Calculated properties

At the DFT-PBEsol level, a slab model of the (110) surface of Co2Ni2Pt (about 7 Å thick (on the ordered crystal's own axes), with Pd for the outermost Pt) shows an E_vac − EF of 4.93 eV.

At the DFT-r2SCAN level, the AlLaO6W(11-20) surface (P312) (10.1 Å film) shows an electron affinity χ of 4.06 eV.

According to DFT-PBEsol, the AcHO2(100) surface (P21) (8.5 Å film) has an electron affinity χ of 1.40 eV.

According to SevenNet-0 (machine-learned potential), Ta2VCo3 (P63/mmc) has a V/N of 13.3 Å3/atom.